DFT results

## hP12-tungsten diboride (space group P6_3/mmc)
DFT (PBE) results
mean density of states in a window of roughly ±0.4 eV centred on EF: 0.286 states/eV per atom

## trigonal GePt2 (space group P31m), Sb_Ge (site 2 of 2), substitution level 1/9
DFT (PBEsol) results
mean density of states in a window of roughly ±0.4 eV centred on EF: 0.195 states/eV per atom

## nickeline (nickel arsenide), neutral V_Ni, 32-atom host supercell
LAK results
mean density of states in a window of roughly ±0.4 eV centred on EF: 0.467 states/eV per atom

## orthorhombic Mo4TaTi (space group Amm2)
r2SCAN meta-GGA results
mean density of states in a window of roughly ±0.4 eV centred on EF: 0.687 states/eV per atom

## orthorhombic MoN3W2 (space group Pmn2_1), O_N (next to 3 Mo and 3 W), 16.7% O doping
r²SCAN+rVV10 results
mean density of states in a window of roughly ±0.4 eV centred on EF: 0.334 states/eV per atom

## trigonal Al2C2Hf3W (space group P3m1), neutral V_Hf (site 2 of 3), 32-atom host supercell
DFT (PBEsol) results
mean density of states in a window of roughly ±0.4 eV centred on EF: 0.462 states/eV per atom

## WPdGe (space group P-62m)
r2SCAN meta-GGA results
mean density of states in a window of roughly ±0.4 eV centred on EF: 0.613 states/eV per atom

## tetragonal Ru5TiW4 (space group P4/mmm)
optB88-vdW results
mean density of states in a window of roughly ±0.4 eV centred on EF: 0.881 states/eV per atom

## trigonal ClCu2Na4S7Ti2 (space group P3m1), long dopant–dopant distance
r2SCAN meta-GGA results
remark: doubtful
mean density of states in a window of roughly ±0.4 eV centred on EF: 0.311 states/eV per atom

## cubic niobium (space group Im-3m)
DFT (PBE) results
mean density of states in a window of roughly ±0.4 eV centred on EF: 1.401 states/eV per atom

## trigonal CN2Ti3 (space group P-3m1)
r2SCAN meta-GGA results
mean density of states in a window of roughly ±0.4 eV centred on EF: 0.357 states/eV per atom

## rhombohedral CSi9 (space group R3m), N_C, substitution level 1/4
r2SCAN meta-GGA results
remark: doubtful
mean density of states in a window of roughly ±0.4 eV centred on EF: 0.097 states/eV per atom